Calculated properties

Calculations on the Σ51 (117)[1-10] symmetric tilt grain boundary in fcc Cu (stretched perpendicular to the GB plane at 0 K, in-plane lattice parameters fixed, bicrystal of 48 sites, 2.5 Å minimum width, GBs 12 Å apart, energy cutoff of 450 eV, strain measured from the undoped bicrystal length, tension taken as positive) with RPBE yield a tensile stress at 16.5% strain of 13.1 GPa.
With DFT-PBEsol, we obtain for Ga substituting for Al at the Σ9 (221)[1-10] symmetric tilt grain boundary in fcc Al (one Ga atom per 0.48 nm² of boundary, pulled along its normal at 0 K with the lateral lattice held, 80-site bicrystal 5.6 Å across at its narrowest with boundaries 14 Å apart, strain counted from the clean bicrystal's length, tension positive) a tensile stress at 18% strain of 8.6 GPa.
With RPBE, we obtain for perfect CsCl-structured NiAl (stretched perpendicular to the (112) plane at 0 K, zero lateral and shear strain, smallest unit cell, which cannot slip, positive values tensile) a tensile stress at 0% strain of 0.1 GPa, a tensile stress at 3% strain of 7.4 GPa, a tensile stress at 6% strain of 12.8 GPa, a tensile stress at 9% strain of 16.7 GPa, a tensile stress at 12% strain of 19.5 GPa and a tensile stress at 15% strain of 21.4 GPa.
Calculations on the symmetric tilt grain boundary (10-11)[1-210] in hexagonal close-packed ruthenium (stretched perpendicular to the GB plane at 0 K, in-plane lattice parameters fixed, bicrystal of 28 sites, 2.7 Å minimum width, GBs 14 Å apart, energy cutoff of 450 eV, strain measured from the undoped bicrystal length, tension taken as positive) with DFT-r2SCAN yield a tensile stress at 0% strain of 0.0 GPa, a tensile stress at 3% strain of 15.8 GPa, a tensile stress at 6% strain of 27.7 GPa, a tensile stress at 9% strain of 35.8 GPa, a tensile stress at 12% strain of 39.4 GPa and a tensile stress at 13.5% strain of 40.4 GPa.